DFT results

VASP (PBEsol with hybrid band edges) gives Mg- and Cl-doped CuGaSe₂ (N_Mg = 10^19 cm⁻³, N_Cl = 10^18.8 cm⁻³, T_growth = 400 °C, anion share = 1, Cu share = 0.1) an acceptor depth of 0.0408 eV, a base-10 logarithm of the compensating charge per cubic centimeter of 20.51 and a supersaturation of the dopant of 0.653 eV.
VASP (PBEsol) predicts that Cu₂O:Na ([Na] = 10^18.5 cm⁻³, growth temperature 850 °C, anion share 1) has an acceptor depth of 0.145 eV.
VASP (PBEsol) predicts that magnesium-doped GaN with a dopant concentration of 10^16.4 cm⁻³, annealed at 1000 °C after growth at 1000 °C, an anion share of 1 and a hydrogen partial pressure of 10^0 bar (remark: hydrogen from H2 or its compound with the anion, whichever gives it the lower chemical potential) has an acceptor depth of 0.218 eV.
VASP (PBEsol) predicts that magnesium-doped AlN with a dopant concentration of 10^15 cm⁻³, annealed at 800 °C after growth at 800 °C, an anion share of 1 and a hydrogen partial pressure of 10^0 bar (remark: hydrogen from H2 or its compound with the anion, whichever gives it the lower chemical potential) has an acceptor depth of 0.253 eV.
VASP (PBEsol with hybrid band edges) predicts that a sample of ZnO with 10^15.6 Na and 10^16 F dopant atoms per cubic centimeter that was grown at 1300 °C (anion share 0.4, hydrogen pressure 10^−2.5 bar) before annealing at 700 °C (remark: hydrogen from H2 or its compound with the anion, whichever gives it the lower chemical potential) has an acceptor depth of 0.579 eV.
HSE (33% exact exchange) with charged-cell correction gives aluminum-doped GeO₂ with a dopant concentration of 10^15 cm⁻³, annealed at 950 °C after growth at 950 °C, an anion share of 1 and a hydrogen partial pressure of 10^0 bar (remark: hydrogen from H2 or its compound with the anion, whichever gives it the lower chemical potential) an acceptor depth of 0.692 eV.
VASP (PBEsol with hybrid band edges) gives CuGaO2, doped with 10^20.7 cm⁻³ Mg, grown at 1100 °C with anion share 1 and copper share 0.5 and 10^−2 bar of hydrogen, annealed at 400 °C (remark: hydrogen from H2 or its compound with the anion, whichever gives it the lower chemical potential) an acceptor depth of 0.452 eV.